## Mn₂NiRaO₆ in Cmcm
r²SCAN results
density: 5.90 g/cm³
energy above competing phases: 16 meV/atom
cohesive energy: 5.10 eV/atom

## VHfNaSe₄ in Cm
r²SCAN+rVV10 results
magnetic moment: 0.00 μB per atom

## WVZr in P3m1
PBE results
magnetic moment: 0.00 μB per atom

## Be₄MoV in P6₃mc
r²SCAN results
density: 5.07 g/cm³
energy above competing phases: -15 meV/atom
cohesive energy: 4.56 eV/atom
states at Fermi level: 0.34 per eV per atom